Calculations on a-As30Se70 with r2SCAN+rVV10 (remark: a learned potential made the glass) yield a density of 4.374 g/cm³, a Young's modulus of 14.4 GPa, a mean coordination of 2.30, a mean bond length of 2.414 Å and a formation energy of -0.00425 eV/atom.
With r²SCAN, we obtain for amorphous In45Si28Sn15W12 oxide (remark: a learned potential made the glass) a static dielectric constant of 12.2.
With r2SCAN with HSE06's shift, we obtain for a-Ge10Se40Si50 (remark: a learned potential made the glass; this method failed a lab check: Tauc gap, between like materials) a calculated Tauc gap of 1.50 eV.
With r²SCAN, we obtain for a-Ge42S40Se18 (remark: a learned potential made the glass) a static dielectric constant of 13.6.
Calculations on a-SiO2-CaO-Al2O3 (molar ratio 56.5:30.5:13) with r2SCAN+rVV10 (remark: a learned potential made the glass) yield a density of 2.653 g/cm³, a Young's modulus of 77.8 GPa, a mean coordination of the cations of 4.63, a mean bond length of 1.941 Å and a formation energy of -3.15 eV/atom.
Calculations on a-Se55Ge25As14Te6 with r2SCAN with HSE06's shift (remark: a learned potential made the glass; this method failed a lab check: Tauc gap, between like materials) yield a calculated Tauc gap of 1.35 eV.
Calculations on Fe65Co18Nb17 metallic glass with r²SCAN (remark: a learned potential made the glass) yield a density of 8.114 g/cm³, a mean coordination of 12.7, a mean bond length of 2.644 Å and a formation energy of 0.111 eV/atom.
Calculations on a-N52Si48 (2.686 g/cc) with r2SCAN with HSE06's shift (remark: a learned potential made the glass; this method failed a lab check: refractive index) yield a refractive index at 633 nm of 2.200.
Calculations on a-B78C15N7 (2.372 g/cc) with r2SCAN+rVV10 (remark: a learned potential made the glass) yield a Young's modulus of 335 GPa, a mean coordination of 4.96, a mean bond length of 1.725 Å, a formation energy of 0.0961 eV/atom and a pressure of -5.2 GPa.
Calculations on a-La2O3-HfO2-Y2O3 (molar ratio 34.5:62.1:3.4) with r²SCAN (remark: a learned potential made the glass) yield a static dielectric constant of 22.2.
Calculations on Fe55B22Ta12W11 metallic glass with r²SCAN (remark: a learned potential made the glass) yield a density of 10.76 g/cm³, a mean coordination of 12.0, a mean bond length of 2.543 Å and a formation energy of 0.0540 eV/atom.
Calculations on a-ZnO-Ga2O3-HfO2 (molar ratio 67.4:12.4:20.2) with r2SCAN+rVV10 (remark: a learned potential made the glass) yield a density of 6.437 g/cm³, a Young's modulus of 108 GPa, a mean coordination of the cations of 4.70, a mean bond length of 1.996 Å and a formation energy of -2.16 eV/atom.
Calculations on a-Se52As27Ge13S8 with r²SCAN (remark: a learned potential made the glass) yield a static dielectric constant of 9.49.
With r2SCAN+rVV10, we obtain for a-SiO2-La2O3-ZrO2 (molar ratio 59.4:14.3:26.3) (remark: a learned potential made the glass) a density of 4.168 g/cm³, a Young's modulus of 80.3 GPa, a mean coordination of the cations of 5.25, a mean bond length of 2.061 Å and a formation energy of -3.34 eV/atom.
Calculations on a-Si0.51H0.49 (1.801 g/cc) with r2SCAN+rVV10 (remark: a learned potential made the glass) yield a Young's modulus of 47.5 GPa, a mean coordination of 3.99, a mean bond length of 2.331 Å, a formation energy of 0.158 eV/atom and a pressure of 2.4 GPa.
Calculations on a-SiO2-B2O3-P2O5 (molar ratio 79.5:14.5:6) with r²SCAN (remark: a learned potential made the glass) yield a static dielectric constant of 3.82.
With r2SCAN with HSE06's shift, we obtain for a-Sb30Ge29Te22Se19 (remark: a learned potential made the glass) a refractive index at 1550 nm of 4.696.
With r2SCAN+rVV10, we obtain for amorphous Al83Sr17 oxide (remark: a learned potential made the glass) a density of 3.328 g/cm³, a Young's modulus of 117 GPa, a mean coordination of the cations of 4.76, a mean bond length of 1.993 Å and a formation energy of -3.25 eV/atom.
Calculations on a-SiO2-Li2O-GeO2 (molar ratio 61.4:20.5:18.1) with r²SCAN (remark: a learned potential made the glass) yield a static dielectric constant of 6.12.
Calculations on a-Te44Se28Ge22S6 with r2SCAN+rVV10 (remark: a learned potential made the glass) yield a density of 4.845 g/cm³, a Young's modulus of 18.0 GPa, a mean coordination of 2.49, a mean bond length of 2.532 Å and a formation energy of -0.0568 eV/atom.
Calculations on amorphous In36Zn28Ga20Sn16 oxide with r2SCAN with HSE06's shift (remark: a learned potential made the glass) yield a refractive index at 633 nm of 2.065.
Calculations on a-In2O3-GeO2-SiO2-ZnO (molar ratio 34.2:29.5:18.8:17.4) with r²SCAN (remark: a learned potential made the glass) yield a static dielectric constant of 12.0.
With r2SCAN+rVV10, we obtain for a-Te36Se33Ge21Sb10 (remark: a learned potential made the glass) a density of 5.063 g/cm³, a Young's modulus of 19.8 GPa, a mean coordination of 2.56, a mean bond length of 2.589 Å and a formation energy of -0.0696 eV/atom.
With r2SCAN with HSE06's shift, we obtain for a-Se75Ge13S12 (remark: a learned potential made the glass; this method failed a lab check: Tauc gap, between like materials) a calculated Tauc gap of 1.79 eV.